First-principles data

## Li6Sr3Nb2O11 (Pmma, No. 51)
DFT (r2SCAN) results
calculated lowest direct bandgap: 4.18 eV

## CoNiZn2 (I4/mmm, No. 139)
DFT (r2SCAN) results
Co 3d electron count per atom (filled states): 7.9
DOS-weighted average of E − EF over occupied Co 3d states: -2.62 eV
Ni 3d electron count per atom (filled states): 9.1
DOS-weighted average of E − EF over occupied Ni 3d states: -1.85 eV
Zn 3d electron count per atom (filled states): 10
DOS-weighted average of E − EF over occupied Zn 3d states: -7.59 eV

## Y2AlCrO6 (P21/c, No. 14)
r²SCAN+U results
O 2p electron count per atom (filled states): 5.0
occupied O 2p band center relative to the valence band maximum: -3.17 eV

## C26H32N4NiO4P2S4 (P-1, No. 2)
r²SCAN+rVV10 results
VBM offset between the two spin channels: 0.47 eV
conduction band edge splitting ΔEc between spin channels: 0.68 eV